DFT results

Calculations on Nb_4 supported on non-terminated Si(100) with a p(2×2) buckled-dimer structure (lowest form found, unreacted with the surface) with HSE06+D3(BJ)//r2SCAN+rVV10 (remark: the same calculation in r2SCAN+rVV10 missed its lab check; an atom lies within the surface; rests on an intact structure that is metastable against reacting with the surface; the flat form isn't level) yield an energy required to break up into separate 2- and 2-atom clusters on the surface of 2.09 eV.